CdGaON in Pca21, holes; r²SCAN + SOC (remark: The undoped crystal's own electrons and holes change the coefficient by 10 μV/K or more up to 10¹⁸ per cm³ at 900 K, and the second set's often at heavier doping and lower temperature too. Those values hang on the gap, and on giving electrons and holes the same relaxation time. r2SCAN usually makes a gap too narrow. HSE06 gives these bands a gap of 1.64 eV); maximum power factor per unit relaxation time (PF/τ) at room temperature 12 ×10¹⁰ W/(m K² s); maximum power factor per unit relaxation time (PF/τ) at 600 K 27 ×10¹⁰ W/(m K² s); maximum power factor per unit relaxation time (PF/τ) at 900 K 38 ×10¹⁰ W/(m K² s)
RbVO2(SO4)·3H2O in #4, holes; r²SCAN + SOC (remark: The holes are so heavy that they may hop rather than move in bands, which the calculation assumes); maximum power factor per unit relaxation time (PF/τ) at room temperature 2.4 ×10¹⁰ W/(m K² s); maximum power factor per unit relaxation time (PF/τ) at 600 K 2.5 ×10¹⁰ W/(m K² s); maximum power factor per unit relaxation time (PF/τ) at 900 K 2.5 ×10¹⁰ W/(m K² s)
CaHfO3 in #167, n-type conduction; r²SCAN + SOC; maximum PF/τ at room temperature with a Seebeck coefficient of at least 100 μV/K in magnitude 3.4 ×10¹⁰ W/(m K² s); maximum PF/τ at 600 K with a Seebeck coefficient of at least 100 μV/K in magnitude 23 ×10¹⁰ W/(m K² s)
NaSCN·2H2O in C2/c, electrons; r²SCAN + SOC; maximum power factor per unit relaxation time (PF/τ) at room temperature 8.4 ×10¹⁰ W/(m K² s); maximum power factor per unit relaxation time (PF/τ) at 600 K 15 ×10¹⁰ W/(m K² s); maximum power factor per unit relaxation time (PF/τ) at 900 K 19 ×10¹⁰ W/(m K² s)
B6O12SZn4 in #217, n-type conduction; HSE06 + SOC; maximum power factor per unit relaxation time (PF/τ) at room temperature 2.9 ×10¹⁰ W/(m K² s); maximum power factor per unit relaxation time (PF/τ) at 600 K 8.0 ×10¹⁰ W/(m K² s); maximum power factor per unit relaxation time (PF/τ) at 900 K 14 ×10¹⁰ W/(m K² s)
HgZn3Se4 in Pmn21, holes; r²SCAN + SOC; maximum PF/τ at 600 K with a Seebeck coefficient of at least 100 μV/K in magnitude 17 ×10¹⁰ W/(m K² s)
Ca2WO5 in P21/c, electrons; r²SCAN + SOC; maximum power factor per unit relaxation time (PF/τ) at room temperature 15 ×10¹⁰ W/(m K² s); maximum power factor per unit relaxation time (PF/τ) at 600 K 25 ×10¹⁰ W/(m K² s); maximum power factor per unit relaxation time (PF/τ) at 900 K 27 ×10¹⁰ W/(m K² s)
AsCu3S3Se in #8, n-type conduction; HSE06 + SOC; maximum power factor per unit relaxation time (PF/τ) at room temperature 4.1 ×10¹⁰ W/(m K² s); maximum power factor per unit relaxation time (PF/τ) at 600 K 13 ×10¹⁰ W/(m K² s); maximum power factor per unit relaxation time (PF/τ) at 900 K 24 ×10¹⁰ W/(m K² s)
AuAsTeO6 in P-31c, electrons; r²SCAN + SOC (remark: The undoped crystal's own electrons and holes change the coefficient by 10 μV/K or more up to 10²⁰ per cm³ at 300 K, up to 10²⁰ at 600 K and up to 10²⁰ at 900 K, and the second set's often at heavier doping and lower temperature too. Those values, of which some even have their sign reversed, hang on the overlap, and on giving electrons and holes the same relaxation time. r2SCAN can close a real gap); maximum power factor per unit relaxation time (PF/τ) at room temperature 0.83 ×10¹⁰ W/(m K² s); maximum power factor per unit relaxation time (PF/τ) at 600 K 2.7 ×10¹⁰ W/(m K² s); maximum power factor per unit relaxation time (PF/τ) at 900 K 5.3 ×10¹⁰ W/(m K² s)
layered antiperovskite Br3Li7O2 in #139, n-type conduction; r²SCAN + SOC; maximum power factor per unit relaxation time (PF/τ) at room temperature 10 ×10¹⁰ W/(m K² s); maximum power factor per unit relaxation time (PF/τ) at 600 K 30 ×10¹⁰ W/(m K² s); maximum power factor per unit relaxation time (PF/τ) at 900 K 51 ×10¹⁰ W/(m K² s)
BaIn2O14P4 in #15, n-type conduction; HSE06 + SOC; maximum power factor per unit relaxation time (PF/τ) at room temperature 2.9 ×10¹⁰ W/(m K² s); maximum power factor per unit relaxation time (PF/τ) at 600 K 8.0 ×10¹⁰ W/(m K² s); maximum power factor per unit relaxation time (PF/τ) at 900 K 14 ×10¹⁰ W/(m K² s)
Ga2MgS2Se2 in #166, n-type conduction; r²SCAN + SOC; maximum PF/τ at room temperature with a Seebeck coefficient of at least 100 μV/K in magnitude 1.9 ×10¹⁰ W/(m K² s); maximum PF/τ at 600 K with a Seebeck coefficient of at least 100 μV/K in magnitude 5.9 ×10¹⁰ W/(m K² s)